First-principles data

crystal; system; theory; remark; result
bare Co(0001); "reaction [C4H9S]* + HfCl4 → Cl* + [C4H9S]HfCl3 at a full inhibitor layer of butanethiol (bound by BuSH → C4H9S* + ½ H2; 6.1 per nm²), less one molecule per cell,, 1.47 nm² cell"; r²SCAN+rVV10; "not checked against measurements; the separated products may be too high"; reaction energy from the separated reactants to the separated products 1.20 eV
OH/H-terminated Si(100)-(2×1) (one of each per dimer, all OH on the same side of the dimer row); Xe atom (no bond to the surface) of reacted XeF2 (split into Xe (with no bond to the surface) and 2 × F (on Si)), areal coverage of 0.85 per square nanometer; HSE06 ΔSCF on r²SCAN+rVV10 geometries; "its lab check passed, but had no case like this; other products may be lower"; Xe 3d5/2 XPS peak position on a binding-energy scale zeroed at the adsorbate-free surface's vacuum level and calibrated with one measured line 674.85 eV